Simulation summary

Within DFT (r2SCAN), tetragonal BaMgO₂ in No. 129 (at 8 GPa) is found to have a volume per atom of 14.1 A^3/atom.
Within PET-MAD-S 1.6 (machine-learned potential), trigonal Mg₂Zn₂S₃Te in No. 156 (at 4 GPa) is found to have a volume per atom of 21.9 A^3/atom.
orthorhombic BiSbO₃ in No. 33 (uniaxial [100] strain of +1.5%) was studied in DFT (r2SCAN), where its volume per atom equals 17.8 A^3/atom.
trigonal MgHgS₂ in No. 156 (uniaxial [11̄00] strain of +2.25%) was studied in DFT (PBEsol), where its volume per atom equals 24.1 A^3/atom.
tetragonal IrNiSn₄ in No. 123 was studied in r²SCAN+rVV10, where its volume per atom equals 20.5 A^3/atom.
tetragonal LaMg₆In₂ in No. 123 was studied in hybrid DFT (HSE06), where its volume per atom equals 25.1 A^3/atom.
monoclinic BaSr₃Zn₄In₄ in No. 6 was studied in DFT (PBEsol), where its volume per atom equals 26.3 A^3/atom.
orthorhombic InSbS₃ in No. 36 was studied in rVV10, where its volume per atom equals 24.8 A^3/atom.